Simulation summary

the lithium yttrium copper oxide LiY$_7$Cu$_{16}$O$_{32}$ (space group #3) was studied in B3LYP, where its computed band gap equals 1.71 eV.
Within hybrid DFT (HSE06), the zinc gallium tin nitride ZnGa$_2$SnN$_4$ (space group #7) is found to have a computed band gap of 2.14 eV.